r2SCAN+rVV10 run on Ag2S2O7 in P-1 finished: density = 4.75 g/cm³, energy above competing phases = -52 meV/atom, cohesive energy = 4.07 eV/atom
HSEsol run on CrCa₁₅Sr₈Sb₁₆ in Cm, No. 8 finished: magnetic moment = 0.10 μB/atom
DFT (LDA) run on CdTi4N3 in P63/mmc, (10-11) surface finished: surface energy = 2.16 J/m2
DFT (r2SCAN) run on Ta₅Ge₃B in P6₃/mcm, No. 193 finished: shear modulus = 123 GPa, Young's modulus = 312 GPa
DFT (r2SCAN) run on Mo₃KSe₃ (314̄0) in P6₃/m, No. 176 finished: work function = 3.35 eV
HSE06+D3 run on Y2GeI2 in R-3m finished: magnetic moment = 0.00 μB/atom
r2SCAN+rVV10 run on Ga₂Co₃Ge₂ (011̄8) in R3̄m, No. 166, no spin finished: surface energy = 1.60 J/m2
G0W0 with spin-orbit coupling run on Cd₂HgSe₃ in Cc, No. 9 finished: calculated band gap = 0.78 eV
DFT (r2SCAN) run on CdGe₂O₅ in P1̄, No. 2 finished: shear modulus = 64 GPa, Young's modulus = 167 GPa
DFT (r2SCAN) run on Ni₂Fe₅ in I4/mmm, No. 139 finished: density = 8.12 g/cm³, energy above competing phases = 45 meV/atom, cohesive energy = 4.69 eV/atom, states at Fermi level = 1.10 per eV per atom
the study of a defect (r2SCAN, against HSE06's band edges) run on CdCu₂GeTeS₃ in Cm, No. 8, substitutional Na impurity at the Cd site finished: defect's formation energy in mid-gap, under the growth that favours it = 0.41 eV, defect's formation energy in mid-gap on its cheapest site, under the growth that favours it = 0.41 eV
r2SCAN+D4 run on Li₂TeCl₆ in P3̄1m, No. 162 finished: calculated band gap = 2.97 eV